Relaxed structures from a DFT study of an O vacancy near the interface of SiO2 on the polar faces of Al0.25Ga0.75N

They can include metastable forms and reference structures, such as a clean host or a free molecule. Learned potentials proposed many of the starting structures, and made any amorphous part.

A reaction's end (Al20Ga59H7N75O72Si33, net moment 1 μB), relaxed in r2SCAN:
266
Lattice="11.4786 0 0 -0.4415 11.4701 0 0.8757 -0.6175 24.9292" pbc="T T T"
N 2.272 8.833 0.4
N 8.53 7.221 0.497
N 4.623 11.053 0.574
N 9.406 4.181 0.678
N 6.246 4.928 0.719
N 3.271 5.697 0.697
N 0.152 6.467 0.705
N 5.43 7.925 0.685
N 7.231 1.919 0.845
N 7.798 10.348 0.833
N 1.887 0.429 0.881
N 10.378 1.152 0.934
N 1.023 3.4 0.889
N 10.763 9.601 0.856
N 4.151 2.695 0.989
Ga 8.038 5.441 1.243
Ga 1.921 7.027 1.23
Ga 4.094 9.285 1.178
Ga 6.793 0.096 1.332
Ga 3.761 0.845 1.325
Ga 11.152 4.723 1.34
Al 4.997 6.181 1.348
Ga 10.309 7.748 1.256
Ga 7.221 8.536 1.304
Al 1.06 10.078 1.298
Ga 9.017 2.415 1.401
Al 9.489 10.878 1.446
Al 0.592 1.661 1.486
Ga 5.93 3.199 1.474
Ga 2.786 3.957 1.461
N 8.038 5.469 3.233
N 1.979 7.021 3.238
N 10.283 7.741 3.227
N 4.106 9.232 3.201
N 1.11 9.994 3.207
N 6.778 0.103 3.287
N 3.734 0.86 3.294
N 0.63 1.651 3.342
N 8.979 2.421 3.346
N 11.173 4.706 3.289
N 5.002 6.223 3.261
N 7.167 8.502 3.257
N 9.449 10.811 3.317
N 5.922 3.224 3.395
N 2.81 4.002 3.384
Al 5.426 7.995 3.847
Ga 1.959 0.338 3.889
Ga 10.324 1.138 3.94
Ga 4.138 2.663 3.944
Ga 9.393 4.228 3.923
Al 6.322 4.992 3.911
Al 3.264 5.76 3.905
Ga 0.174 6.496 3.874
Ga 8.519 7.24 3.893
Al 2.39 8.764 3.875
Ga 10.787 9.519 3.873
Ga 7.663 10.289 3.915
Ga 4.581 11.021 3.91
Ga 7.213 1.888 3.96
Ga 1.028 3.448 3.957
N 1.945 0.35 5.832
N 6.33 4.985 5.811
N 3.237 5.768 5.811
N 8.529 7.258 5.848
N 5.419 8.035 5.767
N 2.41 8.747 5.807
N 10.781 9.526 5.819
N 10.322 1.124 5.872
N 7.195 1.849 5.898
N 4.124 2.658 5.885
N 0.997 3.455 5.887
N 9.445 4.227 5.872
N 0.192 6.462 5.851
N 7.628 10.322 5.874
N 4.606 11.014 5.88
Al 1.933 6.992 6.423
Al 4.148 9.262 6.447
Al 6.77 0.098 6.482
Ga 3.709 0.849 6.478
Ga 0.622 1.632 6.478
Ga 8.983 2.41 6.458
Ga 5.905 3.199 6.487
Ga 2.788 3.968 6.454
Al 11.187 4.709 6.457
Ga 8.083 5.475 6.516
Ga 5.016 6.258 6.498
Ga 10.31 7.753 6.46
Ga 7.178 8.517 6.492
Ga 1.065 10.04 6.459
Ga 9.435 10.791 6.453
N 11.188 4.676 8.342
N 1.935 6.968 8.326
N 6.766 0.115 8.38
N 3.68 0.892 8.435
N 0.656 1.584 8.422
N 8.982 2.393 8.378
N 5.872 3.235 8.444
N 2.817 3.925 8.392
N 10.284 7.778 8.409
N 4.185 9.237 8.364
N 1.074 10.102 8.426
N 9.444 10.774 8.39
N 8.041 5.451 8.471
N 5.067 6.253 8.497
N 7.139 8.488 8.462
Al 4.123 2.682 8.943
Ga 0.124 6.471 8.947
Ga 2.388 8.766 8.918
Ga 10.315 1.11 8.977
Ga 7.213 1.915 9.026
Ga 1.037 3.399 9.04
Ga 9.421 4.173 9.022
Ga 3.281 5.691 9.032
Ga 7.663 10.288 9.004
Ga 4.567 11.048 9.028
Al 1.965 0.377 9.052
Al 6.326 4.957 9.135
Ga 8.521 7.247 9.106
Ga 10.784 9.544 9.076
Al 5.428 8.013 9.151
N 4.092 2.731 10.781
N 10.306 1.123 10.882
N 9.438 4.106 10.934
N 0.16 6.492 10.874
N 2.367 8.691 10.854
N 7.698 10.292 10.925
N 1.998 0.394 11.005
N 7.26 1.916 10.979
N 0.998 3.312 10.987
N 3.209 5.725 11.021
N 8.542 7.246 11.049
N 4.538 11.024 11.017
N 6.321 4.934 11.098
N 5.348 8.079 11.147
N 10.832 9.581 11.079
Al 1.882 6.958 11.189
Ga 6.797 0.114 11.528
Ga 3.814 1.004 11.517
Ga 11.204 4.675 11.525
Ga 9.438 10.834 11.536
Al 0.555 1.542 11.568
Al 9.025 2.371 11.562
Ga 5.825 3.083 11.579
Ga 1.183 10.054 11.57
Ga 2.754 3.895 11.655
Ga 8.165 5.409 11.665
Ga 10.336 7.743 11.748
Ga 7.223 8.54 11.689
Al 3.951 9.337 11.661
Ga 4.98 6.215 11.805
O 5.074 1.949 13.027
O 2.696 9.736 13.111
O 11.711 0.948 13.183
H 2.806 3.79 13.174
O 6.937 -0.073 13.301
O 9.306 2.125 13.255
O 11.386 5.13 13.269
H 10.537 7.855 13.264
O 8.688 5.245 13.383
O 7.521 8.906 13.462
O 4.991 6.019 13.633
O 9.082 11.028 13.748
Si 10.292 1.071 13.964
Si 7.496 10.4 14.049
Si 10.079 5.223 14.194
Si 5.2 2.236 14.641
O 3.268 7.67 14.624
Si 3.002 9.253 14.682
O 6.376 3.378 14.774
O 4.39 10.01 14.945
Si 4.141 6.334 14.967
O 3.717 2.68 15.117
O 10.148 3.986 15.229
O 3.001 5.203 15.25
O 10.088 6.535 15.183
O 10.621 1.442 15.501
O 5.592 0.987 15.58
O 6.916 10.46 15.573
O 1.147 3.221 15.683
Si 2.688 3.714 15.809
O 1.856 9.521 15.792
O 7.745 5.556 15.898
Si 5.369 10.888 15.883
Si 11.061 2.937 16.016
Si 7.117 4.04 16.069
O 5.04 6.559 16.342
Si 8.933 6.642 16.293
O 8.606 8.238 16.518
O 10.887 9.641 16.637
O 8.13 2.974 16.744
O 5.92 4.239 17.148
Si 0.938 9.361 17.135
Si 9.442 9.367 17.346
O 3 3.718 17.374
O 4.89 10.531 17.381
O 10.619 3.04 17.584
O 8.584 10.719 17.64
Si 5.579 5.734 17.671
O 9.454 6.16 17.752
O 1.029 7.891 17.863
Si 9.063 2.938 18.083
O 1.43 10.486 18.216
O 6.906 6.249 18.507
Si 3.111 4.566 18.722
O 4.37 5.592 18.726
O 9.847 8.873 18.84
O 8.877 1.561 18.887
O 1.795 5.492 18.895
Si 8.423 5.754 18.936
Si 4.92 10.979 18.937
Si 8.457 0.014 18.976
O 4.469 0.856 19.127
O 8.57 4.14 19.071
O 6.884 -0.083 19.2
Si 1.364 7.017 19.214
Si 1.668 -0.432 19.742
O 3.336 3.397 19.805
O 4.448 9.702 19.849
O 2.615 7.756 19.919
O 2.076 1.117 19.958
Si 3.544 1.819 20.068
O 11.164 10.848 20.14
O 11.587 6.85 20.247
Si 9.939 9.809 20.173
O 8.916 6.46 20.303
O 8.639 10.744 20.279
Si 3.235 9.022 20.702
O 2.102 10.174 20.79
Si 10.209 7.102 21.049
O 10.071 8.693 21.309
O 4.268 1.881 21.505
O 5.846 -0.161 22.131
O 3.543 8.488 22.226
Si 5.235 1.237 22.607
O 10.165 6.468 22.575
O 6.067 8.557 23.134
O 5.492 4.851 23.158
O 2.861 5.49 23.19
O 6.295 2.237 23.314
O 8.836 4.125 23.346
O 11.58 4.281 23.319
O 1.228 7.56 23.338
O 10.249 1.949 23.365
O 7.51 6.279 23.407
O 1.587 0.959 23.529
Si 2.567 8.417 23.541
O 8.767 8.379 23.538
Ga 6.003 10.315 23.508
O 8.176 -0.57 23.561
O 2.066 9.963 23.612
O 10.345 10.405 23.587
Ga 7.035 3.95 23.672
Ga 1.107 5.751 23.659
Si 9.03 6.809 23.689
O 4.171 0.7 23.775
Si 10.254 3.492 23.787
Si 6.123 7.122 23.809
Ga 11.319 0.628 23.886
H 3.7 3.243 23.861
Si 4.05 4.68 23.858
Si 8.884 9.899 23.991
Si 2.749 0.011 24.059
H 8.089 1.29 24.748
H 1.924 2.726 24.795
H 11.589 9.037 24.761
H 5.089 2.132 24.904

A reaction's end (Al20Ga59H7N75O72Si33, net moment 1 μB), relaxed in r2SCAN:
266
Lattice="11.4786 0 0 -0.4415 11.4701 0 0.8757 -0.6175 24.9292" pbc="T T T"
N 2.288 8.846 0.412
N 8.534 7.184 0.504
N 5.443 7.988 0.613
N 9.443 4.163 0.67
N 6.271 4.909 0.728
N 3.342 5.797 0.698
N 0.186 6.464 0.709
N 7.239 1.906 0.826
N 1.072 3.425 0.837
N 10.77 9.593 0.845
N 7.787 10.372 0.801
N 1.919 0.447 0.864
N 10.41 1.145 0.908
N 4.148 2.716 0.93
N 4.575 11.09 0.902
Ga 8.063 5.41 1.245
Ga 10.319 7.734 1.238
Ga 11.182 4.719 1.333
Ga 1.934 7.047 1.268
Ga 7.231 8.549 1.267
Ga 4.087 9.256 1.251
Al 1.067 10.096 1.29
Ga 6.824 0.109 1.381
Ga 3.707 0.924 1.448
Ga 9.035 2.4 1.373
Ga 2.83 4.036 1.377
Al 5.068 6.216 1.36
Al 9.494 10.878 1.416
Al 0.619 1.683 1.451
Ga 5.931 3.189 1.472
N 8.059 5.465 3.236
N 10.295 7.744 3.215
N 7.176 8.511 3.235
N 4.115 9.225 3.248
N 1.121 10.012 3.204
N 6.799 0.112 3.323
N 0.641 1.669 3.316
N 8.988 2.423 3.325
N 2.832 4.034 3.33
N 11.191 4.711 3.28
N 5.037 6.246 3.266
N 1.986 7.039 3.257
N 9.457 10.816 3.295
N 3.722 0.9 3.373
N 5.927 3.226 3.394
Ga 1.944 0.353 3.914
Ga 10.335 1.146 3.922
Ga 1.058 3.463 3.936
Ga 9.413 4.225 3.916
Al 6.343 4.995 3.91
Al 3.285 5.779 3.897
Ga 0.18 6.502 3.876
Ga 8.53 7.245 3.88
Al 5.449 8.008 3.874
Al 2.391 8.779 3.899
Ga 10.794 9.525 3.861
Ga 7.681 10.291 3.922
Ga 4.589 11.039 3.925
Ga 7.228 1.9 3.97
Ga 4.14 2.706 3.966
N 1.942 0.359 5.848
N 6.341 4.993 5.81
N 3.249 5.78 5.805
N 8.537 7.266 5.841
N 5.434 8.046 5.785
N 2.413 8.76 5.822
N 10.787 9.534 5.812
N 10.331 1.133 5.86
N 7.204 1.861 5.905
N 4.13 2.682 5.901
N 1.013 3.466 5.872
N 9.458 4.231 5.867
N 0.2 6.47 5.851
N 7.639 10.327 5.879
N 4.612 11.026 5.892
Al 1.94 7.001 6.424
Al 6.78 0.106 6.486
Ga 3.712 0.864 6.481
Ga 0.625 1.648 6.48
Ga 8.994 2.417 6.459
Ga 5.916 3.211 6.497
Ga 2.793 3.986 6.463
Al 11.198 4.715 6.452
Ga 8.096 5.483 6.512
Ga 5.027 6.265 6.502
Ga 10.316 7.762 6.459
Ga 7.193 8.524 6.503
Al 4.155 9.273 6.458
Ga 1.064 10.049 6.471
Ga 9.445 10.801 6.454
N 11.195 4.683 8.339
N 1.94 6.976 8.326
N 6.773 0.123 8.385
N 3.683 0.902 8.438
N 0.66 1.595 8.424
N 8.988 2.399 8.379
N 5.879 3.244 8.45
N 2.819 3.937 8.398
N 10.29 7.787 8.41
N 4.191 9.246 8.372
N 1.077 10.111 8.435
N 9.451 10.783 8.392
N 8.048 5.46 8.469
N 5.072 6.261 8.5
N 7.147 8.496 8.47
Al 4.127 2.692 8.944
Ga 0.13 6.478 8.948
Ga 2.392 8.774 8.923
Ga 10.32 1.118 8.982
Ga 7.219 1.923 9.03
Ga 1.041 3.407 9.045
Ga 9.428 4.181 9.021
Ga 3.285 5.702 9.037
Ga 7.669 10.297 9.011
Ga 4.571 11.059 9.034
Al 1.969 0.387 9.059
Al 6.332 4.967 9.137
Ga 8.528 7.255 9.111
Ga 10.789 9.552 9.085
Al 5.434 8.022 9.156
N 4.092 2.741 10.78
N 10.307 1.129 10.885
N 9.44 4.113 10.933
N 0.163 6.498 10.876
N 2.369 8.698 10.857
N 7.7 10.3 10.933
N 2.001 0.404 11.012
N 7.26 1.924 10.984
N 0.998 3.318 10.992
N 3.21 5.734 11.022
N 4.539 11.033 11.023
N 6.322 4.942 11.099
N 8.544 7.254 11.056
N 10.836 9.588 11.088
Al 1.884 6.966 11.194
N 5.35 8.086 11.153
Ga 6.799 0.122 11.538
Ga 3.816 1.017 11.528
Ga 11.204 4.681 11.527
Ga 9.44 10.841 11.544
Al 0.555 1.546 11.576
Al 9.026 2.378 11.565
Ga 5.824 3.091 11.576
Ga 1.189 10.064 11.588
Ga 2.756 3.903 11.655
Ga 8.166 5.416 11.663
Ga 7.224 8.549 11.7
Al 3.951 9.346 11.659
Ga 4.98 6.221 11.808
Ga 10.34 7.75 11.754
O 5.049 1.942 13.02
O 2.659 9.755 13.11
O 11.702 0.94 13.188
H 2.805 3.801 13.173
O 6.937 -0.055 13.311
O 9.306 2.126 13.257
O 11.376 5.128 13.273
H 10.54 7.857 13.269
O 8.678 5.237 13.382
O 7.501 8.917 13.476
O 4.976 6.009 13.635
O 9.071 11.028 13.768
Si 10.284 1.068 13.971
Si 7.48 10.41 14.069
Si 10.067 5.218 14.195
Si 5.17 2.235 14.634
O 3.239 7.665 14.581
Si 2.99 9.251 14.671
O 6.349 3.376 14.756
O 4.394 9.993 14.896
Si 4.112 6.335 14.957
O 3.689 2.685 15.107
O 10.128 3.984 15.232
O 2.972 5.206 15.248
O 10.072 6.53 15.182
O 10.609 1.44 15.508
O 5.553 0.983 15.57
O 6.884 10.469 15.591
O 1.122 3.225 15.691
Si 2.663 3.717 15.81
O 1.888 9.516 15.822
O 7.715 5.565 15.879
Si 5.326 10.884 15.876
Si 11.037 2.936 16.024
Si 7.085 4.049 16.049
O 4.999 6.575 16.336
Si 8.911 6.639 16.285
O 8.607 8.239 16.514
O 10.917 9.597 16.617
O 8.096 2.985 16.726
O 5.88 4.25 17.12
Si 0.957 9.344 17.154
Si 9.471 9.355 17.329
O 4.77 10.527 17.347
O 2.978 3.714 17.373
O 10.58 3.036 17.588
O 8.653 10.732 17.595
Si 5.539 5.739 17.659
O 9.418 6.146 17.745
O 1.054 7.876 17.885
Si 9.018 2.936 18.072
O 1.408 10.48 18.242
O 6.868 6.251 18.49
Si 3.09 4.545 18.732
O 4.336 5.589 18.719
O 9.868 8.872 18.831
Si 8.453 -0.009 18.916
O 8.813 1.554 18.863
O 1.763 5.457 18.922
Si 8.378 5.747 18.925
Si 4.888 10.942 18.916
O 6.885 -0.196 19.056
O 8.52 4.132 19.063
O 4.481 0.835 19.169
Si 1.336 6.984 19.237
Si 1.658 -0.44 19.771
O 3.336 3.375 19.802
O 4.411 9.632 19.794
O 2.093 1.097 20.01
O 2.579 7.695 19.986
Si 3.565 1.807 20.116
O 11.536 6.839 20.241
Si 9.923 9.8 20.171
O 8.618 10.734 20.238
O 11.156 10.834 20.183
O 8.864 6.455 20.29
Si 3.215 8.99 20.695
O 2.091 10.144 20.804
Si 10.157 7.083 21.047
O 10.005 8.677 21.311
O 4.296 1.913 21.549
O 5.895 -0.135 21.705
O 3.559 8.521 22.24
Si 5.341 1.143 22.509
O 10.116 6.425 22.558
O 6.172 8.224 22.664
Ga 6.024 10.035 22.848
O 5.368 4.246 23.197
O 2.946 5.319 23.216
O 10.324 1.923 23.348
O 6.493 1.973 23.295
O 11.611 4.281 23.314
O 1.304 7.491 23.319
O 8.862 4.056 23.355
O 7.664 10.727 23.379
O 1.649 0.945 23.517
O 7.476 6.125 23.453
O 8.726 8.291 23.591
Si 2.578 8.43 23.553
O 2.001 9.941 23.645
O 10.314 10.374 23.581
O 4.288 0.534 23.678
Ga 7.063 3.767 23.673
Ga 1.215 5.688 23.673
Si 8.992 6.713 23.694
Si 6.105 7.048 23.732
Si 10.302 3.463 23.778
Si 4.421 5.369 23.816
Ga 11.372 0.579 23.858
Si 8.845 9.845 23.945
Si 2.818 -0.01 24.03
H 8.041 1.26 24.73
H 1.939 2.759 24.742
H 5.111 2.075 24.842
H 11.595 9.035 24.751
H 5.409 10.474 24.771

A reaction's end (Al20Ga59H7N75O72Si33, net moment 1 μB), relaxed in r2SCAN:
266
Lattice="11.4786 0 0 -0.4415 11.4701 0 0.8757 -0.6175 24.9292" pbc="T T T"
N 2.3 8.821 0.434
N 8.516 7.191 0.503
N 4.625 11.071 0.582
N 9.383 4.156 0.68
N 6.221 4.919 0.736
N 3.29 5.747 0.704
N 0.153 6.43 0.709
N 5.458 7.961 0.706
N 7.794 10.343 0.85
N 1.87 0.397 0.857
N 10.373 1.138 0.931
N 7.215 1.916 0.863
N 4.121 2.704 0.945
N 1.028 3.39 0.855
N 10.759 9.564 0.852
Ga 8.021 5.414 1.248
Ga 10.306 7.709 1.244
Ga 4.097 9.309 1.213
Ga 3.735 0.855 1.298
Ga 11.14 4.688 1.344
Ga 1.91 7.027 1.262
Ga 7.248 8.534 1.333
Al 1.057 10.056 1.289
Ga 6.792 0.097 1.352
Ga 9.007 2.395 1.407
Ga 2.781 3.991 1.415
Al 5.008 6.195 1.367
Al 9.495 10.863 1.447
Al 0.596 1.653 1.456
Ga 5.901 3.188 1.483
N 8.032 5.459 3.239
N 10.28 7.727 3.221
N 4.107 9.235 3.217
N 1.106 9.986 3.203
N 6.776 0.098 3.302
N 3.726 0.862 3.276
N 0.63 1.648 3.32
N 11.165 4.693 3.289
N 5.005 6.234 3.273
N 1.97 7.02 3.256
N 7.17 8.498 3.274
N 9.451 10.803 3.317
N 8.974 2.41 3.351
N 5.909 3.219 3.4
N 2.807 4.009 3.354
Ga 1.953 0.334 3.878
Ga 10.328 1.133 3.933
Ga 4.122 2.664 3.935
Ga 1.033 3.442 3.944
Ga 9.387 4.217 3.926
Al 6.316 4.988 3.916
Al 3.263 5.759 3.904
Ga 0.166 6.484 3.877
Ga 8.521 7.228 3.9
Al 5.428 7.999 3.865
Al 2.385 8.764 3.883
Ga 10.786 9.507 3.87
Ga 7.666 10.289 3.925
Ga 4.573 11.031 3.914
Ga 7.207 1.886 3.965
N 1.941 0.347 5.824
N 6.326 4.983 5.814
N 3.235 5.765 5.81
N 5.418 8.037 5.779
N 2.408 8.746 5.811
N 10.779 9.52 5.818
N 10.322 1.121 5.868
N 7.191 1.848 5.902
N 4.116 2.658 5.879
N 0.997 3.452 5.877
N 9.442 4.223 5.874
N 0.189 6.458 5.853
N 8.527 7.253 5.853
N 7.626 10.32 5.881
N 4.601 11.017 5.883
Al 1.93 6.99 6.422
Al 6.767 0.097 6.485
Ga 3.702 0.85 6.477
Ga 0.621 1.631 6.473
Ga 8.982 2.406 6.457
Ga 5.898 3.197 6.486
Ga 2.784 3.967 6.453
Al 11.185 4.704 6.454
Ga 8.081 5.471 6.519
Ga 5.013 6.257 6.501
Ga 10.308 7.75 6.463
Ga 7.179 8.515 6.498
Al 4.144 9.264 6.452
Ga 1.061 10.039 6.458
Ga 9.436 10.789 6.453
N 11.187 4.675 8.34
N 1.933 6.968 8.325
N 6.764 0.114 8.382
N 3.676 0.893 8.434
N 0.655 1.584 8.418
N 8.98 2.391 8.378
N 5.869 3.234 8.443
N 2.815 3.926 8.391
N 10.282 7.777 8.411
N 4.182 9.239 8.368
N 1.073 10.102 8.426
N 9.444 10.774 8.39
N 8.039 5.451 8.473
N 5.064 6.253 8.499
N 7.138 8.488 8.465
Al 4.12 2.683 8.943
Ga 0.123 6.47 8.946
Ga 2.385 8.766 8.921
Ga 10.314 1.11 8.976
Ga 7.211 1.916 9.026
Ga 1.036 3.398 9.038
Ga 9.42 4.172 9.021
Ga 3.278 5.691 9.033
Ga 7.662 10.289 9.005
Ga 4.564 11.05 9.03
Al 1.963 0.377 9.051
Al 6.324 4.957 9.134
Ga 8.519 7.247 9.107
Ga 10.783 9.544 9.078
Al 5.426 8.015 9.153
N 4.09 2.733 10.781
N 10.305 1.124 10.881
N 9.437 4.107 10.933
N 0.158 6.494 10.872
N 2.365 8.693 10.859
N 7.697 10.295 10.925
N 1.997 0.396 11.004
N 7.258 1.919 10.979
N 0.997 3.313 10.985
N 3.207 5.727 11.021
N 4.537 11.027 11.019
N 6.32 4.935 11.097
N 8.54 7.248 11.05
N 5.347 8.082 11.148
N 10.832 9.583 11.08
Al 1.88 6.959 11.192
Ga 6.797 0.117 11.528
Ga 3.811 1.007 11.517
Ga 11.203 4.676 11.523
Ga 9.437 10.836 11.537
Al 0.554 1.544 11.566
Al 9.024 2.373 11.56
Ga 5.824 3.085 11.579
Ga 1.182 10.058 11.575
Ga 2.753 3.896 11.655
Ga 8.165 5.411 11.663
Ga 10.335 7.744 11.747
Ga 7.222 8.543 11.691
Al 3.949 9.341 11.662
Ga 4.979 6.218 11.802
O 5.07 1.959 13.03
O 2.69 9.753 13.115
O 11.713 0.953 13.183
H 2.802 3.786 13.173
O 6.941 -0.066 13.301
O 9.308 2.129 13.254
O 11.391 5.134 13.265
H 10.537 7.857 13.262
O 8.693 5.255 13.381
O 7.522 8.912 13.463
O 4.994 6.025 13.629
O 9.086 11.033 13.745
Si 10.295 1.077 13.963
Si 7.5 10.407 14.049
Si 10.084 5.23 14.19
Si 5.202 2.251 14.642
O 3.27 7.683 14.607
Si 3.009 9.267 14.683
O 6.38 3.393 14.766
O 4.402 10.02 14.935
Si 4.14 6.347 14.958
O 3.724 2.699 15.131
O 10.148 3.991 15.222
O 2.997 5.218 15.239
O 10.098 6.54 15.181
O 10.623 1.448 15.5
O 5.599 1.001 15.576
O 6.924 10.473 15.574
O 1.148 3.229 15.674
Si 2.685 3.733 15.808
O 1.884 9.529 15.816
O 7.75 5.574 15.892
Si 5.376 10.902 15.877
Si 11.063 2.945 16.011
Si 7.118 4.058 16.061
O 5.038 6.577 16.332
Si 8.944 6.654 16.29
O 8.632 8.252 16.519
O 8.129 2.991 16.737
O 10.92 9.645 16.654
O 5.916 4.259 17.136
Si 0.968 9.365 17.16
O 2.977 3.757 17.376
Si 9.469 9.377 17.353
O 4.893 10.547 17.372
O 10.619 3.055 17.578
O 8.612 10.73 17.635
Si 5.579 5.754 17.66
O 9.459 6.167 17.749
O 1.063 7.895 17.887
Si 9.062 2.954 18.075
O 1.457 10.483 18.25
O 6.908 6.267 18.492
Si 3.12 4.584 18.732
O 4.373 5.619 18.719
O 8.879 1.575 18.876
Si 8.419 5.765 18.928
O 9.867 8.886 18.851
Si 4.937 10.983 18.931
Si 8.476 0.025 18.967
O 1.81 5.508 18.955
O 4.486 0.857 19.142
O 8.564 4.151 19.063
O 6.904 -0.089 19.188
Si 1.371 7.035 19.254
Si 1.699 -0.42 19.772
O 3.376 3.407 19.795
O 4.47 9.691 19.825
O 2.086 1.139 19.955
O 2.603 7.783 19.987
Si 3.559 1.83 20.075
Si 9.954 9.817 20.187
O 11.204 10.826 20.186
O 8.9 6.472 20.296
O 11.571 6.871 20.254
O 8.669 10.774 20.275
Si 3.275 9.051 20.727
O 2.167 10.228 20.831
Si 10.189 7.106 21.053
O 10.04 8.697 21.326
O 4.27 1.885 21.518
O 5.837 -0.197 22.087
O 3.631 8.536 22.248
Si 5.21 1.182 22.598
O 10.132 6.464 22.569
O 6.153 8.654 23.141
O 5.338 4.493 23.155
O 1.471 7.277 23.241
O 11.417 4.276 23.262
O 10.181 1.895 23.386
O 6.313 2.077 23.376
O 8.734 4.061 23.365
O 2.65 4.429 23.412
O 7.474 6.267 23.408
O 1.556 0.853 23.477
Ga 6.025 10.396 23.527
O 8.213 -0.543 23.576
H 4.872 6.695 23.616
Si 2.648 8.32 23.551
O 8.746 8.352 23.579
O 2.002 9.827 23.648
O 10.353 10.354 23.613
O 4.132 0.601 23.736
Ga 6.946 3.84 23.702
Ga 1.179 5.512 23.682
Si 9.017 6.775 23.696
Si 10.165 3.445 23.787
Si 4.036 5.141 23.811
Ga 11.292 0.599 23.879
Si 6.251 7.269 23.864
Si 2.709 -0.092 24.026
Si 8.88 9.881 24.009
H 8.073 1.279 24.766
H 1.946 2.791 24.757
H 11.575 9.038 24.76
H 5.108 2.133 24.86
